Calculated properties

rock-salt OSr (#225) | HSE06+BSE | index of refraction at 589 nm (excitons included) 2.081; vs observed: refractive index = 1.87 (rock-salt, at 589 nm)
MgAl2O4 spinel (Fd-3m), -4.5% uniaxial strain along [111], other dimensions held | HSE06+BSE | index of refraction at 589 nm (excitons included) 1.763; vs observed: unstrained MgAl2O4 (spinel, Fd-3m): refractive index = 1.72 (visible light)
CaLa2O6Sn (#146) | HSE06+BSE | index of refraction at 589 nm (excitons included) 2.086
InLiMgO3 (#44) | HSE06+BSE | index of refraction at 589 nm (excitons included) 1.990
rhombohedral LaAlO3 (R-3c), -1.2% uniaxial strain along [1-100] | HSE06+BSE | index of refraction at 589 nm (excitons included) 2.153; vs observed: unstrained LaAlO3 (R-3c): refractive index = 2 (single crystal, at 611 nm)
t-O2Zr, -1% uniaxial strain along [001] | HSE06+BSE | index of refraction at 589 nm (excitons included) 2.339; vs observed: O2Zr (tetragonal, P42/nmc): refractive index = 2.05 (film, visible region, approximate)
O5SSc2Sr3 (#123), +2.25% biaxial strain in the (001) plane | HSE06+BSE | index of refraction at 589 nm (excitons included) 2.277
N2OSi2 (#36) | G0W0+BSE | index of refraction at 589 nm (excitons included) 1.851; vs observed: refractive index = 1.855 (sinoite, at 589 nm, greatest principal value)
Ge2N2O (#36), -1% uniaxial strain along [010] | HSE06+BSE | index of refraction at 589 nm (excitons included) 2.108; vs observed: Ge2N2O (phase not stated): refractive index = 1.8 (film, GeO2 layer nitrided by long ammonia anneal)
Na2O2Sr (#164) | HSE06+BSE | index of refraction at 589 nm (excitons included) 1.959
Ba2Br3H3O3Sr (#146), +2% uniaxial strain along [11-20], other dimensions held | HSE06+BSE | index of refraction at 589 nm (excitons included) 1.911
AgAlS2 (#194) | G0W0+BSE | index of refraction at 589 nm (excitons included) 2.813; vs observed: AgAlS2 (chalcopyrite, I-42d): refractive index = 2.3